Computed values

1. Ta₅CN₄ [P-6m2]: N12 average DOS within approximately ±0.4 eV of the Fermi level 0.304 states/eV per atom, GH 244.7 GPa, Young's modulus E in the Hill approximation 598.2 GPa, C11 669.3 GPa, C12 217.5 GPa, C13 149.0 GPa
2. Hf₃CuZn₈ [Cm], neutral vacant zinc site (site 4 of 4), 36-atom cell: DFT (PBEsol) (remark: doubtful: it relaxed to a cell whose proportions differ from the given one's by over 8%) average DOS within approximately ±0.4 eV of the Fermi level 0.601 states/eV per atom
3. HfW₂TiSi₄ [Pm], titanium-site tantalum, 1 in 4: TASK average DOS within approximately ±0.4 eV of the Fermi level 0.301 states/eV per atom
4. AlB2-type TiB₂ [P6/mmm], titanium-site arsenic, 1 in 8: r2SCAN+rVV10 average DOS within approximately ±0.4 eV of the Fermi level 0.154 states/eV per atom